- amorphous SiO$_{2}$ surface with OH at an areal density of 4.1 nm⁻², O atom (in H2HfO2; bonded to H and Hf; one of 2 alike) of the adsorbed product of the step O-H* + O-Hf(OH)3* → (O)2Hf(OH)2* + H2O (earlier: HfCl4 binds at O-H and loses Cl as HCl, then H2O replaces the grafted group's Cl with OH, releasing HCl (three times)), coverage 0.69 per nm²: PBEsol ΔSCF on r2SCAN+rVV10 geometries (remark: its lab check passed, but had no case like this; one small patch, and a learned potential made the glass; the surface is metastable, as it has a lower form; the product may have lower forms) O 1s XPS binding energy referred to the vacuum level of the surface before adsorption and calibrated to a single measured peak 537.97 eV, oxygen 1s core-electron binding energy shift (ΔCEBE) from the same level in the substrate -0.19 eV